formula	case	functional	result
the second transition state in the aqueous cleavage of the Si-O bond of Si(CH3)(OH)2-OSiH3 (a cluster model of a low-k organosilicate) by NH2O⁻	3 further explicit waters, etchant at 1 mol/L, associative path; at this point: Si-O breaks	B3LYP-D4/C-PCM	internuclear distance of the scissile Si–O bond to the leaving group 2.331 Å; magnitude of the imaginary vibrational frequency 164 cm^-1
the first transition state in the aqueous cleavage of the Si-O bond of Si(OSiH3)2(OH)-OSiH3 (a cluster model of SiO2) by H3PO4 with H3O⁺	3 further explicit waters, etchant at 1 mol/L, its parts already together, associative path; at this point: Si-O forms	B3LYP-D4/C-PCM	internuclear distance of the scissile Si–O bond to the leaving group 1.631 Å; magnitude of the imaginary vibrational frequency 84 cm^-1; r(Si–O, forming) 2.155 Å; entering group–reaction centre–leaving group angle 82 degrees
intermediate in the aqueous cleavage of the Si-O bond of Si(OH)2-O in the ring Si(OH)2O(Si(OH)2O)2 (a cluster model of strained SiO2) by HF2⁻	3 further explicit waters, etchant at 1 mol/L, associative path; at this point: adduct	B3LYP-D4/C-PCM	internuclear distance of the scissile Si–O bond to the leaving group 1.760 Å; new Si–F bond length 1.738 Å; ∠(new ligand–central atom–leaving group) 175 degrees
TS3 for Si–O bond cleavage in Si(OSiH3)3-OH (SiO2 cluster model) by aqueous HF2⁻	3 further explicit waters, etchant at 1 mol/L, associative path; at this point: Si-O breaks	B3LYP-D4/C-PCM	internuclear distance of the scissile Si–O bond to the leaving group 2.297 Å; magnitude of the imaginary vibrational frequency 139 cm^-1
first intermediate in the aqueous cleavage of the Si-O bond of Si(NH2)3-OSiH3 (a cluster model of silicon oxynitride) by water (helped by H3PO4)	3 further explicit waters, etchant at 1 mol/L, associative path; at this point: adduct	B3LYP-D4/C-PCM	internuclear distance of the scissile Si–O bond to the leaving group 1.684 Å
Si(NHSiH3)(OSiH3)(OH)-OSiH3 in water	starting species, no attack yet on the dash-marked bond	B3LYP-D4/C-PCM	internuclear distance of the scissile Si–O bond to the leaving group 1.630 Å
fourth transition state in the aqueous cleavage of the Si-O bond of SiF3-OSiH3 (a cluster model of SiO2) by NH3	3 further explicit waters, etchant at 1 mol/L, associative path; at this point: Si-O breaks	B3LYP-D4/C-PCM	internuclear distance of the scissile Si–O bond to the leaving group 2.827 Å; magnitude of the imaginary vibrational frequency 60 cm^-1
saddle point for the gas-phase Hf(CH3O)4 + Si2H6 → HfH(CH3O)3 + CH3OSiH2SiH3 ligand-exchange reaction	singlet PES	ωB97X-D3(BJ)	length of the developing silicon–oxygen bond 1.84 Å; Si–O Mayer bond order (forming bond) 0.63
second intermediate in the aqueous cleavage of the Si-O bond of Si(OSiH3)2Cl-OSiH3 (a cluster model of SiO2) by HF with H3O⁺	3 further explicit waters, etchant at 1 mol/L, its parts already together, associative path; at this point: adduct	B3LYP-D4/C-PCM	internuclear distance of the scissile Si–O bond to the leaving group 1.851 Å; new Si–F bond length 1.619 Å; ∠(new ligand–central atom–leaving group) 88 degrees
third transition state in the aqueous cleavage of the Si-O bond of SiH3-OSiH3 (a cluster model of hydrogen silsesquioxane) by acid hydrolysis with H3O⁺	3 further explicit waters, etchant at 1 mol/L, associative path; at this point: Si-O breaks and H transfer	B3LYP-D4/C-PCM	internuclear distance of the scissile Si–O bond to the leaving group 2.214 Å; magnitude of the imaginary vibrational frequency 576 cm^-1
first saddle point on the reaction path for Si–O bond rupture by HF in water-solvated Si(OH)F2-OSi(OH)3 (cluster model for SiO2)	3 further explicit waters, etchant at 1 mol/L, associative path; at this point: Si-F forms	B3LYP-D4/C-PCM	internuclear distance of the scissile Si–O bond to the leaving group 1.610 Å; magnitude of the imaginary vibrational frequency 213 cm^-1; r(Si–F, forming) 2.306 Å; entering group–reaction centre–leaving group angle 83 degrees
second intermediate in the aqueous cleavage of the Si-O bond of Si(OH)3-OTi(OH)3 (a cluster model of a silicate of Ti) by water (helped by H3PO4)	3 further explicit waters, etchant at 1 mol/L, associative path; at this point: adduct	B3LYP-D4/C-PCM	internuclear distance of the scissile Si–O bond to the leaving group 1.839 Å